Simulation summary

Task: estimate the transition-state theory on r²SCAN+rVV10 result for the reaction O-AlH2(NMe3)* + H2O → O-AlH(OH)(NMe3)* + H2 (co-reactant's ligand exchange; following O-H* + AlH3(NMe3) → O-AlH2(NMe3)* + H2; the grafted Al is bonded to one O of the surface) on α-cristobalite SiO<sub>2</sub>(101) surface with 4.9 single silanol groups/nm² (calculated in a cell of 1.63 square nanometers) (remark: this method missed its lab check on barriers; a higher saddle may lie on the way).
Answer: log10 k for the surface reaction of the adsorbed reactant (k in s⁻¹, 400 °C) 9.0

Q: What does r²SCAN with HSE06 band edges give for a Pd substitutional on Hf in ordered Hf<sub>0.5</sub>Zr<sub>0.5</sub>O<sub>2</sub> [#2] (ordered phase of the alloy) (remark: less sure for a partly filled d or f shell; a charge may not be stable; the host's gap may be too narrow)?
A: The ε(0/−) − E<sub>v</sub> is 2.44 eV, the E<sub>c</sub> − ε(0/−) is 2.94 eV, the ε(−/2−) − E<sub>v</sub> is 2.54 eV and the E<sub>c</sub> − ε(−/2−) is 2.84 eV.

Q: What does RPBE ΔSCF on r²SCAN+rVV10 geometries give for a C atom (in CO; bonded to O, and to Al of the surface) of reacted CO2 (split into O (on Al) and CO (on Al)) on bare Al(111) surface (areal coverage of 0.91 per square nanometer) (remark: not checked against measurements; other products may be lower)?
A: The shift in C 1s core ionisation energy (binding energy plus adsorbate-free surface work function) relative to carbon attached to 2 O in CO<sub>2</sub> gas is -7.57 eV.

Task: estimate the RPBE//rev-vdW-DF2 result for AlH(CH<sub>3</sub>)/RuAl(100) (Al termination, CO precoverage 11.2 nm⁻²) (1.07 nm² of surface per periodic cell) (remark: the same calculation in rev-vdW-DF2 missed its lab check on clean surfaces; the layer rearranges into a higher form than its reference, and a lower one may exist; an adsorbed state may be short-lived; it binds differently on the clean surface).
Answer: ΔE<sub>ads</sub> relative to the clean surface (positive = weaker adsorption) 1.31 eV

Task: estimate the DFT-PBEsol result for Sb substituting for Si at the coincidence interface of Si-terminated CoSi2(111) with bcc Ta(110) (one solute atom per 1.22 nm², matched at 5:8 surface cells, rotated by 24.7°, Ta strained by 0.5% and -1.5%) (remark: not checked against measurements; an idealized interface, with no sites tried inside the Ta).
Answer: E<sub>seg</sub> at the most stable segregation site, relative to a substitutional site in bulk CoSi<sub>2</sub> (negative if bound) -0.05 eV

Q: What does r²SCAN on HSE06 geometries give for a complex of a Mg substitutional on Al and a Zr substitutional on Al in wurtzite AlN (charge -1, spin 1/2, about Cs symmetry, nucleus: Mg with 4 N at 2.00 to 2.07 Å, part of the defect, 2.94 Å from the atom with the most spin)?
A: The ²⁵Mg nuclear quadrupole coupling constant is 7.66 MHz and the N↑ − N↓ in the atom's Voronoi cell is 0.018 electrons.

Q: What does HSE06 ΔSCF on r²SCAN+rVV10 geometries give for an O atom (in HO2; bonded to O, and to 2 Zn of the surface) of the adsorbed product of the step OH* + H2O2 → OOH* + H2O on hydroxylated wurtzite ZnO(0001) with a bridging OH density of 5.6 × 10¹⁴ cm⁻² (areal coverage of 0.92 per square nanometer) (remark: the slab has an unscreened polarization field; the slab's own field lowers the top's lines by roughly 0.2 eV against the substrate's; the product may have lower forms; less sure, as electrons probably drifted into a level that the hole pulls down)?
A: The O 1s core-level binding energy (CLBE, from the surface's pre-adsorption vacuum level, aligned to one measured peak) is 534.76 eV and the O 1s binding energy shift relative to the substrate peak is 1.65 eV.

Q: What does HSE06 on r²SCAN geometries give for an O atom (bonded to 3 Ga; to 2 Ga without the defect; 2.30 Å from the defect) at an O vacancy holding one H (charge -1; as H on metal; the missing O was bonded to 3 Ga; nearest metals Ga at 1.6 Å, Ga at 1.8 Å, Ga at 2.5 Å, Ga at 3.4 Å and Ga at 3.6 Å) in amorphous ternary oxide containing indium and gallium in a mole ratio of 1 to 5 (remark: such values missed their lab check; a learned potential made the glass; metals trap two of the electrons, and in HSE06 such forms are almost never as stable as charge +1)?
A: The NQCC C_Q for ¹⁷O is 5.54 MHz.

Task: estimate the PBEsol (partly with r²SCAN force constants) + T-matrix and Boltzmann transport result for a Re substitutional on Ga in wurtzite GaN (1 × 10^20 defects per cm^3, each with charge +2 and 2 unpaired electrons, no phonon scattering by free carriers) (remark: the same calculation in r2SCAN missed its lab check on dopants that give free carriers; leaves out scattering by the defect's spin or reorientation; from a small supercell, whose images affect the defect strongly).
Answer: average mass-only phonon-defect scattering rate at 1 THz 0.16 ns⁻¹, average mass-only phonon-defect scattering rate at 1.5 THz 1.0 ns⁻¹, average mass-only phonon-defect scattering rate at 2 THz 4.6 ns⁻¹, average mass-only phonon-defect scattering rate at 3 THz 95 ns⁻¹, average mass-only phonon-defect scattering rate at 4 THz 63 ns⁻¹ and average mass-only phonon-defect scattering rate at 6 THz 31 ns⁻¹

Q: What does r²SCAN-D4/SMD//B3LYP-D4 give for the aqueous cleavage of the Si-O bond of Si(OH)2-O in the ring Si(OH)2O(SiH2O) (a cluster model of strained SiO2) by two HF (extra explicit H2O: 3, etchant: 1 mol/L, preassociated, mechanism: associative) (remark: this method missed its lab check)?
A: The ΔG(separated reactants → reactant complex) at 25 °C is 11.8 kJ/mol, the Gibbs energy change at 25 °C on going from the separated reactants to transition state 1 (Si-F formation accompanied by 4 H transfers) is 25.5 kJ/mol, the ΔG(separated reactants → intermediate adduct) at 25 °C is -16.7 kJ/mol and the G<sub>rel</sub> of the product complex (25 °C, reference: infinitely separated reactants) is -103.7 kJ/mol.

Task: estimate the r²SCAN+rVV10//rev-vdW-DF2 result for MoO2(acac)2 adsorbed on Mo(321) precovered with 7.8 H per nm² (1.67 nm² cell, acac: acetylacetonate) (remark: the same calculation in rev-vdW-DF2 missed its lab check on clean surfaces; an adsorbed state may be short-lived).
Answer: ΔE<sub>ads</sub> relative to the clean surface (positive = weaker adsorption) 0.85 eV

Task: estimate the HSE06 on r²SCAN geometries result for heavily zinc-doped silicon (Fd-3m, 3.12% of sites substituted, 1.5×10²¹ cm⁻³) (neutral dopants arranged periodically, fixed undoped r2SCAN cell, without spin-orbit interaction) (remark: not checked against measurements).
Answer: energy shift of the top of the valence band on doping, with the cores of the host atoms lined up 0.508 eV, VBM spectral weight 67 %, Zn contribution to the valence band maximum 11 %, doping-induced conduction band edge shift (aligned at the host cores) 0.142 eV, Bloch spectral weight of the CB edge 97 % and Zn character of the CBM 2.6 %

Q: What does r²SCAN+rVV10 give for the Mo(110)/w-Al<sub>0.67</sub>Sc<sub>0.33</sub>N(0001)/Mo(110) capacitor in short circuit (8 cation planes thick, ordered alloy with zigzag chains of the rarer cation, at -1% biaxial strain, bcc Mo strained to fit the film, abrupt single-domain model) (remark: this method missed its lab check; the electrode is strained by up to 5.3%; includes any change in the interface's bonding)?
A: The n-type SBH difference between polarization states (away from minus toward the electrode) is 0.10 eV and the effective interfacial screening length is 0.004 Å.

Task: estimate the r²SCAN+rVV10 result for the polar Pca2₁ phase of HfO<sub>2</sub> with 6.25 cat.% Y and compensating vacancies on 1.56% of O sites (lattice-matched to the polar phase's (111) plane under +3% biaxial strain, own minimum-energy orientation, cation disorder from a single Hf<sub>30</sub>Y<sub>2</sub>O<sub>63</sub> SQS).
Answer: volume per cation 34.61 Å^3 and mean biaxial stress (tension positive) 8.4 GPa

Q: What does r²SCAN+rVV10 give for Y-substituted wurtzite Al<sub>0.67</sub>Sc<sub>0.33</sub>N (16.7% cation-site substitution) ((0001) layer under equibiaxial strain of 0%, one Al<sub>24</sub>Sc<sub>16</sub>Y<sub>8</sub>N<sub>48</sub> special quasi-random cell, domain-wall-free polarity inversion through the h-BN-like layered structure) (remark: this method missed its lab check; real films switch at far lower fields)?
A: The intrinsic coercive field from max. dE/dP along the path, forward switching is 17.9 MV/cm and the E<sub>c</sub>,int from the path's maximum slope, backward direction is 18.4 MV/cm.

Q: What does r²SCAN ΔSCF give for a complex of a missing O atom and a H interstitial in HfSiO<sub>4</sub> [#141] (charge +1, atom: O with 1 Si at 1.61 Å and 2 Hf at 2.19 to 2.23 Å, 2.4 Å from the defect) (remark: such values missed their lab check; the H fills the vacancy)?
A: The change in oxygen 1s binding energy from its perfect-crystal value is 0.63 eV, the initial-state contribution to the O 1s core-level shift relative to the perfect crystal is 0.66 eV and the final-state relaxation contribution to the O 1s BE shift from the perfect-lattice value is -0.03 eV.

Q: What does RPBE on r²SCAN geometries give for Ni migration by the vacancy mechanism in Pd2Si [P-62m] (on Pd's site, paired with a vacancy of Pd) (remark: the same calculation in r2SCAN missed its lab check)?
A: The Q at fixed vacancy concentration is 0.98 eV.

Task: estimate the transition-state theory with Eckart tunneling on ωB97M-V//ωB97X-D3(BJ) (ωB97X-V for some structures) result for the gas-phase formation of WH<sub>2</sub>F<sub>4</sub> and BH<sub>2</sub>F from WHF<sub>5</sub> and BH<sub>3</sub> via ligand exchange (remark: not checked against measurements; overstated, as the saddle lies below the reactants).
Answer: log10 of the high-pressure-limit rate constant (cm³ molecule⁻¹ s⁻¹) at 100 °C -9.2, log10 of the high-pressure-limit rate constant (cm³ molecule⁻¹ s⁻¹) at 200 °C -9.2, log10 of the high-pressure-limit rate constant (cm³ molecule⁻¹ s⁻¹) at 300 °C -9.5 and log10 of the high-pressure-limit rate constant (cm³ molecule⁻¹ s⁻¹) at 400 °C -10.0

Q: What does HSE06 (relaxed in HSE06) give for amorphous indium gallium zinc oxide (In:Ga:Zn = 2:2:1 in atomic ratio) with interstitial fluorine (site where it relaxes to a fluoride ion in the -1 charge state, d(F–In) = 2.19, 2.23, 2.46 Å, E<sub>F</sub> = E<sub>C</sub>, μ_F = ½E(F<sub>2</sub>)) (remark: a learned potential made the glass; not checked against measurements; one site in one model)?
A: The energy required to form the defect in charge state -1 is -3.19 eV.

Task: estimate the r²SCAN+rVV10 result for HCOOH adsorbed on chlorinated m-HfO<sub>2</sub>(-111) (2.3 nm⁻² terminal Cl, 6.9 nm⁻² bridging Cl) (molecular adsorption, coverage 0.76 nm⁻²).
Answer: shortest bond length between an O atom of the adsorbate and an Hf atom of the surface 2.31 Å, minimum H-bond length, adsorbate O-H···Cl (H···acceptor distance) 2.06 Å, maximum change in C–O bond length upon adsorption -0.048 Å, maximum change in O–H bond length upon adsorption 0.030 Å and maximum change in C–H bond length upon adsorption -0.005 Å

Q: What does r²SCAN-D4//ωB97X-D3(BJ) give for the gas-phase proton-transfer reaction Ta(CH<sub>3</sub>)<sub>3</sub>Cl<sub>2</sub> + CH<sub>3</sub>CH<sub>2</sub>OH → Ta(CH<sub>3</sub>CH<sub>2</sub>O)(CH<sub>3</sub>)<sub>3</sub>Cl + HCl (remark: the same calculation in ωB97M-V missed its lab check on transition metals' reaction enthalpies)?
A: The enthalpy change from reactants to products at 298 K is -16.8 kJ/mol.

Q: What does hybrid DFT (HSE06) give for Pd on Al's site in InAl7N8 [Cm] (an ordered alloy, on the 2a site with 4 N neighbours at a mean 1.91 Å) (remark: less sure for a partly filled d or f shell; the host's gap may be too narrow)?
A: The ε(2−/3−) − E<sub>v</sub> is 4.12 eV and the E<sub>c</sub> − ε(2−/3−) is 0.42 eV.

Task: estimate the r²SCAN on HSE06 geometries result for a complex of a Si substitutional on Al and a missing O atom in θ-Al<sub>2</sub>O<sub>3</sub> [#12] (charge 0, spin 1/2, on the Al site with 4 O at a mean 1.77 Å and the O site with 3 Al at a mean 1.79 Å, about C1 symmetry, nucleus: Si with 3 O at 1.70 to 1.75 Å and 1 Al at 2.45 Å, part of the defect, 3.27 Å from the atom with the most spin).
Answer: N↑ − N↓ in the atom's Voronoi cell 0.153 electrons

Task: estimate the r²SCAN+rVV10 result for one NH3 molecule in amorphous SiO_x (x = 1.75) in a supercell of composition Si<sub>40</sub>O<sub>70</sub> (at one cell's bottleneck, in a ring of 7 Si and 7 O atoms, centred 1.78 Å from the nearest atom of the undisturbed glass, closest contact N to Si 1.93 Å) (remark: not checked against measurements; the glass is a bond-switching model).
Answer: permeation energy barrier ΔE<sub>perm</sub> (top of the easiest pathway through the glass, with the free gas as zero) 0.42 eV, activation energy for diffusion, from the most stable site to the top of the easiest path through the glass 1.11 eV and zero-point contribution to the permeation barrier 0.16 eV

Q: What does r²SCAN+rVV10 give for a shorted capacitor of polar (Pca21) ZrO2 (001) between Ti-ended TiN(111) electrodes (8 cation planes thick, rock-salt TiN strained to fit the film, abrupt single-domain model, polarization counted from cubic fluorite, polarized from bottom to top, with one O moved from the film's outermost layer into the electrode at the bottom interface, one per 80 Å², neutral cell) (remark: not checked against measurements; an electrode reconstructed; the defect may be spread over several sites)?
A: The relaxed vacancy–Zr nearest-neighbor distance is 1.88 Å, the relaxed vacancy–O nearest-neighbor distance is 2.39 Å, the relaxed O–Ti nearest-neighbor distance of the moved O is 2.12 Å and the relaxed O–N nearest-neighbor distance of the moved O is 2.94 Å.

Task: estimate the r²SCAN with HSE06 band edges result for Pd on Zn's site in Zn4SeS3 [P-43m] (an ordered alloy) (remark: less sure for a partly filled d or f shell; the host's gap may be too narrow).
Answer: ε(+/0) − E<sub>v</sub> 0.64 eV, E<sub>c</sub> − ε(+/0) 2.39 eV, ε(0/−) − E<sub>v</sub> 1.59 eV, E<sub>c</sub> − ε(0/−) 1.45 eV, ε(−/2−) − E<sub>v</sub> 2.59 eV and E<sub>c</sub> − ε(−/2−) 0.44 eV

Q: What does DFT (r2SCAN) give for a Zn atom (bonded to 4 O; 4.00 Å from the defect) at interstitial H (charge -1; as H on metal; nearest metals Zn at 1.6 Å, Zn at 2.4 Å, Zn at 2.4 Å, Zn at 2.7 Å and Zn at 3.2 Å) in amorphous ternary oxide containing indium and zinc in a mole ratio of 1 to 3 (remark: not checked against measurements; a learned potential made the glass; usually not the lowest form at this charge; includes a lasting rearrangement of the glass; without the cell's charged background, about 0.2 eV higher per unit of positive charge; with the core hole its sign may differ)?
A: The initial-state contribution to the Zn 1s binding energy shift from the average over Zn atoms in the defect-free film is -0.25 eV and the initial-state Zn 1s core-level binding energy shift relative to the same atom in the defect-free structure is -0.07 eV.

Task: estimate the HSE06 on r²SCAN geometries result for an O atom (bonded to 3 Ga; 2.69 Å from the defect) at an O vacancy (charge 0; the missing O was bonded to 3 Ga; nearest metals Ga at 1.5 Å, Ga at 1.6 Å, Ga at 2.1 Å, Ga at 3.2 Å and Ga at 3.4 Å) in amorphous Ga2O3 (remark: such values missed their lab check; a learned potential made the glass).
Answer: NQCC C_Q for ¹⁷O 4.71 MHz

Task: estimate the hybrid DFT (HSE06) result for a Cd substitutional on Sn in cassiterite (SnO<sub>2</sub>) (charge 0, spin 1, about D2h symmetry, nucleus: O with 2 Sn at 2.04 to 2.05 Å and 1 Cd at 2.15 Å, with the most spin, mean of 4 alike).
Answer: p-orbital spin population in the atom's PAW sphere 0.233 electrons

Q: What does r²SCAN ΔSCF give for an O atom (neighbours Ga at 1.83 Å (which has 4 O), Zn at 2.03 Å (4 O), In at 2.10 Å (6 O)) in amorphous 1:3:6 indium-gallium-zinc oxide (non-defective cell, melt-quench realization 7) (remark: not checked against measurements; a learned potential made the glass)?
A: The core-electron binding energy shift ΔCEBE of O 1s from the O mean in the defect-free film is -0.35 eV.

Task: estimate the ωB97M-V/SMD//B3LYP-D4 result for the aqueous cleavage of the Si-N bond of Si(NH2)2F-NHSiH3 (a cluster model of silicon nitride) by H3PO4 (6 further explicit waters, etchant at 1 mol/L, associative path) (remark: this method missed its lab check).
Answer: reactant complex (RC) electronic energy relative to infinitely separated reactants -62.1 kJ/mol, E<sub>el</sub>(TS1, Si-O formation) − E<sub>el</sub>(separated reactants) -49.5 kJ/mol, first-intermediate (adduct) electronic energy relative to the free reactants -124.1 kJ/mol, relative electronic energy of TS2 (H transfer, separated reactants as zero) -112.5 kJ/mol, ΔE<sub>el</sub>(separated reactants → adduct IM2) -152.3 kJ/mol and relative electronic energy of TS3 (Si–O bond forming, separated reactants = 0) -112.6 kJ/mol

Task: estimate the hybrid DFT (HSE06) result for Ag on Zr's site in monoclinic ZrO2 [P21/c] (charge -2, spin 1/2, about C1 symmetry, nucleus: Ag with 4 O at 2.07 to 2.21 Å, part of the defect and with the most spin).
Answer: N↑ − N↓ in the atom's Voronoi cell 0.527 electrons, PAW-sphere s spin population of the atom -0.005 electrons, p-orbital spin population in the atom's PAW sphere -0.003 electrons and d-projected spin magnetization within the atom's PAW sphere 0.544 electrons